First-principles data

## hydroxylated monoclinic ZrO2(-111), with 4.5 bridging OH per nm², MoCl5 adsorbed on a full inhibitor layer of acetic acid (bound by AcOH + OH* → C2H3O2* + H2O; 4.5 per nm²), 1.33 nm² cell
rev-vdW-DF2//r²SCAN+rVV10 results
remark: not checked against measurements
molecular adsorption energy, E(surface + molecule) − E(surface) − E(molecule): -0.61 eV

## clean Cu(111), reaction [C6H4N3]* + Ru(EtCp)2 → EtCp* + [C6H4N3]Ru(EtCp)* (Ru(EtCp)2 = bis(ethylcyclopentadienyl)ruthenium) at a full inhibitor layer of benzotriazole (bound by benzotriazole → C6H4N3* + ½ H2; 4.7 per nm²), 1.48 nm² cell, gas at 10 Pa
transition-state theory on r²SCAN+rVV10 results
remark: not checked against measurements; a surface atom is drawn up, over an unknown barrier; from a constrained structure, not a true saddle; with estimated vibrations
log10 of the prefactor of the reaction from the adsorbed state in s⁻¹ at 250 °C: 13.9
log10(k/s⁻¹) from the adsorbed state at 250 °C: -47.0

## alpha-Al2O3, substitutional carbon on the oxygen site, charge +3, spin 1/2, about C1 symmetry, nucleus: Al with 5 O at 1.76 to 2.07 Å and 1 C at 2.16 Å, 2.16 Å from the atom with the most spin
HSE06 results
∫(ρ↑ − ρ↓) dV over the atom's Voronoi cell: 0.038 electrons
atomic s spin population ρs (PAW sphere): 0.004 electrons
p-orbital spin population in the atom's PAW sphere: 0.009 electrons
integrated d spin density inside the atomic PAW sphere: 0.007 electrons

## α-quartz SiO2, carbon–fluorine defect pair (C(Si)–F(O)), charge -1, atom: C with 3 O at 1.41 to 1.46 Å and 1 Si at 2.15 Å, part of the defect
r²SCAN ΔSCF results
remark: such values missed their lab check
C 1s XPS chemical shift vs. C on the Si site (q = 0): -3.98 eV
C 1s initial-state CLS vs. C_Si (q = 0): -3.49 eV
C 1s XPS shift due to final-state effects (referenced to carbon substituting for silicon in the 0 charge state): -0.49 eV

## Sn6 cluster on Mo(110), unreacted with the surface
RPBE results
remark: the same calculation in r2SCAN+rVV10 missed its lab check; a larger cell may hold a lower, longer shape
energy of the heaped or upright form less the flat-lying form: 1.05 eV

## bixbyite In2O3 (space group Ia-3), S on O's site, net spin 0 μB at charge +4 and 1 μB at charge +3, in a metastable form at charge +4
r2SCAN results
remark: the same atoms are lower as another defect; one charge is never the lowest (negative U); one charge would lose its carrier to a band
configuration coordinate displacement ΔQ for the +4/+3 transition: 7.98 amu^½ Å
max. atomic displacement, +4/+3: 0.84 Å

## Σ75 (7-51)[11-2] symmetric tilt grain boundary in rock-salt TiN
PBEsol + Landauer transport results
remark: the same calculation in r2SCAN missed its lab check on pure metals' clean boundaries
Sharvin-corrected specific resistance: 0.794 fΩ m²
R̄: 49.9 %
Landauer conductance per unit area: 0.6288 ×10¹⁵ S/m²

## Gd-doped wurtzite Al0.83Sc0.17N with Gd on 8.33% of cation sites, stress-free, one quasi-random Al36Sc8Gd4N48 cell
HSE06 results
remark: not checked against measurements
unit-cell dimension a: 3.250 Å
lattice constant c: 5.047 Å

## gas-phase dissociation n-C3F7OCH3 → C2F5 + CH3OCF2, parent molecule: heptafluoropropyl methyl ether
B2GP-PLYP-D3(BJ)//ωB97X-D3(BJ) results
remark: not checked against measurements
bond dissociation energy at 0 K: 3.79 eV

## amorphous InGaZnO4 with 6.9 OH per nm², reaction O-H* + O-Zr(NEtMe)3* → (O)2Zr(NEtMe)2* + HNEtMe (later ligand exchange; following O-H* + Zr(NEtMe)4 → O-Zr(NEtMe)3* + HNEtMe; the grafted Zr is bonded to one O and one OH of the surface), 1.16 nm² cell
RPBE//r²SCAN+rVV10 results
remark: not checked against measurements; may be largely strain; one patch of a glass that a learned potential made; other bonds change too
reaction energy ΔEr to the isolated products: -1.02 eV
ΔE_rxn (adsorbed products, before desorption): -0.91 eV
desorption energy of the volatile product: -0.11 eV

## wurtzite ZnO, nitrogen–vacancy defect pair (N(O)–V(Zn)), charge +1, spin 1, about C1 symmetry, nucleus: Zn with 3 O at 1.92 to 1.94 Å and 1 N at 2.16 Å, 2.16 Å from the atom with the most spin
PBEsol on HSE06 geometries results
remark: the isotropic part lacks core polarization
isotropic part of the zinc-67 hyperfine coupling: 22.8 MHz
⁶⁷Zn dipolar hyperfine coupling T (A∥ = a_iso + 2T): 3.55 MHz

## Ge1 Ru1 Sc1 (space group P-62m), r2SCAN structure
HSE06 + Boltzmann transport with a constant relaxation time results
remark: the same calculation in r2SCAN missed its lab check on Hall coefficients for a constant mean free path; the mean Hall coefficient's sign depends on the scattering that is assumed; so anisotropic that a polycrystal's value can lie far from the mean; numerically unsure, as it hardly conducts in one direction
ordinary Hall coefficient for B ∥ a and ωcτ ≪ 1 at 295 K (RH < 0 for electrons): 2.85 ×10⁻¹⁰ m³/C
ordinary weak-field Hall coefficient at 295 K with the field along the c axis (negative for electron-like carriers): 69.0 ×10⁻¹⁰ m³/C
orientation-averaged normal Hall coefficient at 295 K (low field, negative for n-type conduction): 24.9 ×10⁻¹⁰ m³/C